First-principles data

[LDA] orthorhombic Tl₃Cd₂I₇(010) in Pbam, 7.4-Å-thick slab: theoretical band-gap energy = 2.0 eV